DFT results

P_S in free-standing monolayer 1T-SnS2 by rev-vdW-DF2 (remark: one charge is never the lowest in HSE06 (negative U); such values missed their lab check) → charge-state transition level (+/0) referenced to the VBM 0.90 eV, charge-state transition level (+/0) under the CBM 0.58 eV, vacuum-aligned ε(+1/0) -6.04 eV, charge-state transition level (0/-) referenced to the VBM 0.76 eV, charge-state transition level (0/-) under the CBM 0.73 eV, vacuum-aligned ε(0/-1) -6.19 eV